{"compound": "NbGaBi", "space_group": "Cc", "method": "WC", "remark": "doubtful: it includes the strain energy of another functional's geometry", "E_form [eV per atom]": -0.02}